DFT results

| compound | space group | theory | result | experiment |
|---|---|---|---|---|
| TaHfTe | P4/nmm, no. 129 | optB86b-vdW | density 11.85 g/cm³; energy above competing phases 26 meV/atom; states at Fermi level 0.69 per eV per atom | - |
| BiTe2 | P-3m1 | vdW-DF3-opt2 | density 7.58 g/cm³; energy above competing phases 53 meV/atom; states at Fermi level 0.52 per eV per atom | - |
| β-molybdenum diboride | R3̄m, no. 166 | DFT-PBEsol | density 7.23 g/cm³; states at Fermi level 0.32 per eV per atom | density 7.12 g/cm³ (rhomb) |
| K6PdTe2 | Immm | r²SCAN+rVV10 | density 2.59 g/cm³; energy above competing phases 62 meV/atom; cohesive energy 2.41 eV/atom | - |
| PbNaF₃ | R3c, no. 161 | DFT-PBEsol | density 5.89 g/cm³ | - |
| ZnRu₂Te | Fm3̄m, no. 225 | DFT-r2SCAN | density 10.92 g/cm³; energy above competing phases 358 meV/atom; cohesive energy 4.01 eV/atom; states at Fermi level 0.18 per eV per atom | - |
| A15 AlMo₃ | - | DFT-r2SCAN | density 8.60 g/cm³; energy above competing phases -129 meV/atom; states at Fermi level 0.43 per eV per atom | density 8.2 g/cm³ |
| KCu2Ge | R-3m | DFT-r2SCAN | density 4.40 g/cm³; energy above competing phases 82 meV/atom; cohesive energy 3.19 eV/atom; states at Fermi level 0.47 per eV per atom | - |